{"compound": "the aqueous cleavage of the Si-F bond of Si(OSiH3)2(OH)-F (a cluster model of fluorinated SiO2) by water", "system": "3 further explicit waters, in pure water, associative path", "method": "LC-ωPBE-D3(BJ)/SMD//B3LYP-D4", "remark": "this method missed its lab check", "free energy of activation ΔG_act (25 °C, max. rise from reactants or any prior minimum) [kJ mol⁻¹]": 62.4, "log10(k_Eyring/s⁻¹) per bond at 25 °C in pure water": 1.9}
{"compound": "the aqueous cleavage of the Si-O bond of Si(OSiH3)3-OSiH3 (a cluster model of SiO2) by water (helped by H3PO4)", "system": "3 further explicit waters, etchant at 1 mol/L, direct path with no adduct", "method": "ωB97M-V/SMD//B3LYP-D4", "remark": "this method missed its lab check", "free energy of activation ΔG_act (25 °C, max. rise from reactants or any prior minimum) [kJ mol⁻¹]": 99.3, "log10 of the Eyring rate constant per bond (s⁻¹) at 25 °C and 1 M etchant": -4.6, "common logarithm of the per-bond second-order rate constant k_2 in L mol⁻¹ s⁻¹ (Eyring theory, 25 °C, infinite dilution)": -4.6}
{"compound": "HF-mediated B–O bond cleavage of [B(OH)3-OH]⁻ in water", "system": "extra explicit H2O: 3, etchant: 1 mol/L, mechanism: dissociative", "method": "DLPNO-CCSD(T)/CBS//B3LYP-D4 plus ωB97M-V/SMD solvation", "remark": "this method missed its lab check", "free energy of activation ΔG_act (25 °C, max. rise from reactants or any prior minimum) [kJ mol⁻¹]": 27.0, "log10 of the Eyring rate constant per bond (s⁻¹) at 25 °C and 1 M etchant": 8.1}
{"compound": "aqueous wet-etch step in which water, with help from H3PO4, breaks the Si-F bond of the fluorinated SiO2 model cluster Si(OSiH3)3-F", "system": "associative attack at 1 molar etchant, with 3 more water molecules included explicitly", "method": "ωB97M-V/SMD//B3LYP-D4", "remark": "this method missed its lab check", "free energy of activation ΔG_act (25 °C, max. rise from reactants or any prior minimum) [kJ mol⁻¹]": 71.5, "log10 of the Eyring rate constant per bond (s⁻¹) at 25 °C and 1 M etchant": 0.3, "common logarithm of the per-bond second-order rate constant k_2 in L mol⁻¹ s⁻¹ (Eyring theory, 25 °C, infinite dilution)": 0.3}
{"compound": "Ga-N cleavage by OH⁻(aq) in a model of GaN in alkali (cluster: [Ga(OH)3-NH2]⁻)", "system": "reactants plus 3 explicit H2O, etchant conc. 1 M, hydrolysis route", "method": "r2SCAN-D4/SMD//B3LYP-D4", "remark": "this method missed its lab check; continuum solvation is poor at so high a charge; the metal has fewer neighbors than in many solids, so may react far more easily than its film; the metal may hold too few waters; ωB97M-V's barriers on metals are below measured ones", "free energy of activation ΔG_act (25 °C, max. rise from reactants or any prior minimum) [kJ mol⁻¹]": 9.1, "log10 of the Eyring rate constant per bond (s⁻¹) at 25 °C and 1 M etchant": 11.2}
{"compound": "the aqueous cleavage of the Ga-P bond of Ga(OH)2(H2O)-PH2 (a cluster model of GaP) by HF", "system": "no further explicit waters, etchant at 1 mol/L, a path on which the metal first binds the new group", "method": "ωB97M-V/SMD//B3LYP-D4", "remark": "this method missed its lab check; the metal has fewer neighbors than in many solids, so may react far more easily than its film; the metal may hold too few waters; ωB97M-V's barriers on metals are below measured ones", "free energy of activation ΔG_act (25 °C, max. rise from reactants or any prior minimum) [kJ mol⁻¹]": 81.0, "log10 of the Eyring rate constant per bond (s⁻¹) at 25 °C and 1 M etchant": -1.4}
{"compound": "aqueous cleavage of the Sn-O bond of Sn(OH)3-OZn(OH)(H2O)2 (a cluster model of an oxide of In, Ga, Zn or Sn, such as IGZO or ITO) by H3PO4", "system": "1 M etchant, 3 more waters treated explicitly, bond from the metal to the incoming group forms first", "method": "ωB97M-V/C-PCM//B3LYP-D4", "remark": "this method missed its lab check; the metal has fewer neighbors than in many solids, so may react far more easily than its film; the metal may hold too few waters; ωB97M-V's barriers on metals are below measured ones; forms with a further bridge, which can be much lower, were left out", "Gibbs energy of activation at 25 °C taken as the largest increase from the reactants or any preceding minimum on or off the reaction path [kJ mol⁻¹]": 81.5, "log10 of the Eyring rate constant per bond (s⁻¹) at 25 °C and 1 M etchant": -1.5}
{"compound": "reaction of Sn(OH)3-NHSn(OH)3 (a model cluster for the oxidized tin nitride surface) with H2O2 in water that breaks the Sn–N bond without O–O cleavage", "system": "with 3 more explicit water molecules and 1 mol dm⁻³ etchant, entering group attaches to the metal first, not the most favourable route found", "method": "ωB97M-V/C-PCM//B3LYP-D4", "remark": "this method missed its lab check; the metal has fewer neighbors than in many solids, so may react far more easily than its film; the metal may hold too few waters; ωB97M-V's barriers on metals are below measured ones; forms with a further bridge, which can be much lower, were left out", "free energy of activation ΔG_act (25 °C, max. rise from reactants or any prior minimum) [kJ mol⁻¹]": 134.1}